First-principles data

Ba2ScGaTe5 (Cmc2_1) by r2SCAN+rVV10 -> mean atomic volume 34.2 A^3/atom
Th2ReOs3 (Amm2) by DFT (r2SCAN) -> mean atomic volume 19.2 A^3/atom